* monoclinic Au1 Ba1 F6 Ni1 (space group No. 5): DFT (PBEsol) crystallographic density D$_{x}$ 5.625 g/cm^3, average nearest-neighbor distance ⟨d$_{NN}$⟩ 2.054 Å, unit-cell parameter a 5.938 Å, cell parameter along the b axis 9.551 Å, length of lattice vector c 5.286 Å, lattice parameter β (conventional cell) 93.30 deg
* tetragonal Pt2 Sc1 Si2 (space group No. 139): DFT (PBEsol) crystallographic density D$_{x}$ 10.28 g/cm^3, average nearest-neighbor distance ⟨d$_{NN}$⟩ 2.470 Å, unit-cell parameter a 3.963 Å, length of lattice vector c 10.11 Å, mean distance d$_{avg}$ of the 16 nearest atoms from the Sc site 3.114 Å